We ran RPBE ΔSCF on r2SCAN+rVV10 geometries on a surface W atom (bonded to 10 W, and to Br of the adsorbate; level with the adsorbate-free surface's top heavy atom; one of 2 alike) beside reacted HBr (split into Br (on W) and H (on W)) on bare W(110) (coverage 0.88 per nm²) (remark: its lab check passed, but had no case like this; other products may be lower) and found that its W 4f7/2 core-level binding energy relative to E<sub>F</sub> (calibrated against one experimental peak) is 31.21 eV and its E<sub>B</sub>(W 4f7/2) − E<sub>B</sub>(substrate W 4f7/2) is -0.18 eV.